Simulation summary

Within r2SCAN with HSE06 band edges, Au at an interstitial site (Au_i) in fluorite CaF2 (optimal growth conditions for doping, Au at 0 eV on a chemical-potential scale where the pure element is 0) (remark: a lower state may be missing; the guest may have taken a host atom's site; an unsure finite-size correction; not checked against measurements) is found to have an E_f(q = +3, EF = E_VBM) of -3.41 eV.
Within r2SCAN with HSE06 band edges, Gd on the Al site (Gd_Al) in AlGa3P4 (space group No. 215) (chemically ordered alloy, growth conditions giving the lowest formation energy, Δμ(Gd) = -3.63 eV, Δμ(Al) = -1.43 eV with respect to elemental Gd and Al) (remark: not converged with the cell's size; the defect may not keep this charge in a larger cell; the guest's 4f shell is frozen; not checked against measurements) is found to have an E_f(q = -1, EF = E_VBM) of 5.23 eV and an E_f(q = -2, EF = E_VBM) of 7.98 eV.
Within r2SCAN+rVV10 with HSE06 band edges + a hydrogenic model with r2SCAN's band mass, Cu at an interstitial site (Cu_i) in AlGaSb2 (space group No. 115) (ordered alloy, at the chemical-potential limit that minimizes the defect formation energy, μ_Cu = -0.11 eV referenced to the element) (remark: a lower state may be missing; not converged with the cell's size; not checked against measurements) is found to have an E_f(q = 0, EF = E_VBM) of 1.96 eV.
Bi on the Mg site (Bi_Mg) in MgO2Zn (space group No. 26) (chemically ordered alloy, growth conditions giving the lowest formation energy, Δμ(Bi) = 0 eV, Δμ(Mg) = -3.81 eV with respect to elemental Bi and Mg) was studied in r2SCAN with HSE06 band edges + a hydrogenic model with r2SCAN's band mass (remark: the host itself is unstable; the chemical potentials are unsure; not checked against measurements), where its E_f(q = 0, EF = E_VBM) equals 2.16 eV.
Within r2SCAN with HSE06 band edges, Re on the Si site (Re_Si) in zircon (O4SiZr) (optimal growth conditions for doping, Re at -0.71 eV and Si at -5.08 eV on a chemical-potential scale where the pure elements are 0) (remark: not checked against measurements) is found to have an E_f(q = +3, EF = E_VBM) of -4.46 eV, an E_f(q = +2, EF = E_VBM) of -2.86 eV, an E_f(q = +1, EF = E_VBM) of -0.40 eV, an E_f(q = 0, EF = E_VBM) of 3.40 eV, an E_f(q = -1, EF = E_VBM) of 8.41 eV and an E_f(q = -2, EF = E_VBM) of 13.97 eV.